Computed values

r2SCAN+rVV10 run on Ca3SnTe4 (space group P4/mmm) finished: computed minimum direct band gap = 0.80 eV